Calculated properties

[r2SCAN meta-GGA] SrCa2In2N4 [Cm]: formation energy = -0.62 eV/atom
[r²SCAN+rVV10] Sc3InHf2S10 [I41/amd]: formation energy = -1.81 eV/atom
[r2SCAN meta-GGA] LaF [C2]: formation energy = -2.97 eV/atom
[r2SCAN meta-GGA] CaLa2IrO6 [P-1]: formation energy = -2.76 eV/atom
[r²SCAN+rVV10] Cs5InTe4 [P-42m]: formation energy = -0.98 eV/atom
[r²SCAN+D4] W3Te2S12 [P1]: formation energy = -0.42 eV/atom
[r2SCAN meta-GGA] Zn3AuInO5 [P3m1]: formation energy = -1.46 eV/atom
[r²SCAN+rVV10] NiAuSn2Bi4 [C2/m]: formation energy = -0.07 eV/atom
[r2SCAN meta-GGA] B2Te3S6 [R-3c]: formation energy = -0.12 eV/atom
[r²SCAN+rVV10] Ni2TeS [C2/m]: formation energy = -0.37 eV/atom
[r2SCAN meta-GGA] BeSiO3 [R-3c]: formation energy = -2.75 eV/atom
[r2SCAN meta-GGA] Ge3N4 [Pmn21]: formation energy = -0.07 eV/atom [expt.: Ge3N4 (phase not stated): formation enthalpy = -68.2 kJ/mol (298 K)]
[r2SCAN meta-GGA] SrGa2GeN4 [Cmc21]: formation energy = -0.56 eV/atom
[r2SCAN meta-GGA] SrCa2LaLuFe2Nb2As2N6S [I4mm]: formation energy = -1.36 eV/atom
[r2SCAN meta-GGA] W3In [Pm-3n]: formation energy = 0.39 eV/atom
[r²SCAN+rVV10] Ba2CuZrN3 [P21/c]: formation energy = -1.08 eV/atom
[r²SCAN+U] La2CuAlO6 [P21/c]: formation energy = -2.92 eV/atom
[r2SCAN meta-GGA] Pd8Si [P4/mmm]: formation energy = -0.27 eV/atom
[r2SCAN meta-GGA] TaSi [C2/m]: formation energy = -0.26 eV/atom
[r²SCAN+rVV10] Se2S [C2]: formation energy = 0.04 eV/atom
[r2SCAN meta-GGA] MnTe2 [P-3m1]: formation energy = -0.40 eV/atom [expt.: MnTe2 (Pa-3): formation enthalpy = -125.6 kJ/mol]
[r2SCAN meta-GGA] Fe2MnAl [Amm2]: formation energy = -0.15 eV/atom
[r2SCAN meta-GGA] Mg2IrO4 [Pbam]: formation energy = -1.99 eV/atom
[r²SCAN+U] Mg3MnVO5 [Cm]: formation energy = -2.64 eV/atom